Calculated properties

| formula | space group | case | functional | remark | smallest-magnitude principal value of the ³¹P hyperfine tensor [MHz] | intermediate-magnitude principal value of the ³¹P hyperfine tensor [MHz] | ³¹P A-tensor principal component of greatest magnitude [MHz] |
|---|---|---|---|---|---|---|---|
| wurtzite GaN | P63mc | Li on Ga's site next to P on N's site, charge +1, spin 1/2, about C1 symmetry, nucleus: P with 1 N at 1.75 Å, 1 Li at 2.28 Å and 2 Ga at 2.32 to 2.33 Å, part of the defect and with the most spin | HSE | this charge is never the stable one; the isotropic part lacks core polarization | 109 | 111 | 678 |